Calculated properties

TiAl (titanium monoaluminide) (P4/mmm), freestanding 1.16 nm thick membrane with (111) surface orientation, made, hkl in the 4-atom cell basis, number of atomic layers = 5 by PBEsol on rescaled r²SCAN geometries (remark: this method missed its lab check on elements' work functions) → workfunction ϕ 4.38 eV
F adsorbed on clean Ir(100), coverage 10.2 nm⁻², 1.18 nm² supercell by rev-vdW-DF2//r²SCAN+rVV10 (remark: r2SCAN+rVV10 missed its lab check on level shifts) → electronic work function 6.69 eV, work function change relative to the unmodified surface 0.89 eV
initially bare Nb(110), after adsorbing 1.1 I per nm², 0.92 nm² cell by rev-vdW-DF2//r²SCAN+rVV10 (remark: r2SCAN+rVV10 missed its lab check on level shifts) → electronic work function 4.47 eV, work function change relative to the unmodified surface -0.25 eV
CoSi (P213), free-standing 0.66 nm thick (100) film, 12 atomic layers, both faces Co/Si-terminated and cut 0.87 Å above the next Co/Si layer, with 5.2 Cl atoms/nm² adsorbed in an ordered layer on the top face by r2SCAN (remark: this method missed its lab check on elements' work functions; magnetic here, unlike the bulk, perhaps spuriously) → WF (avg. of top and bottom faces) 4.71 eV
Pt2Si (diplatinum silicide) (I4/mmm), freestanding 1.65 nm thick membrane with (101) surface orientation, made, 15 atomic planes, both surfaces ending in Pt 0.82 Å above the adjacent Si plane as cut by RPBE on rescaled r²SCAN geometries (remark: this method missed its lab check on elements' work functions) → workfunction ϕ 4.84 eV